First-principles data

[r2SCAN+rVV10] Pnnm CaBr2(100) grown on F-43m InP(110), coincidence cell 3: work of separation = 0.461 J/m², shortest distance across = 2.65 Å, interface dipole = 0.930 eV
[r2SCAN+rVV10] Cmcm CaSO4(001) grown on P63mc AlN(10-10): work of separation = 0.779 J/m², shortest distance across = 1.89 Å, interface dipole = -0.598 eV
[r2SCAN+rVV10] P63/mmc NbSe2(0001) grown on F-43m InP(110) (remark: this method failed a lab check: work of separation): work of separation = 0.345 J/m²
[r2SCAN+rVV10] I4/mcm Zr2Si(001) grown on R-3m PdCoO2(0001), coincidence cell 3: work of separation = 5.90 J/m², shortest distance across = 2.02 Å, contact potential = -3.89 eV
[r2SCAN+rVV10] P42/mnm MoO2(001) on P2/c ScTaO4(010) (remark: this method failed a lab check: work of separation): work of separation = 2.75 J/m²
[r2SCAN+rVV10] F-43m NbRuSb(100) grown on Cmcm SnSe(010): work of separation = 1.49 J/m², shortest distance across = 2.50 Å, interface dipole = -0.0916 eV
[r2SCAN+rVV10] P63/mmc AgCoO2(0001) grown on P42/mnm SnO2(101): work of separation = 1.89 J/m², shortest distance across = 2.17 Å, interface dipole = -1.75 eV
[r2SCAN+rVV10] Pm-3m TiRu(110) on Fddd Sc2Te3(001) (remark: this method failed a lab check: work of separation): work of separation = 1.93 J/m²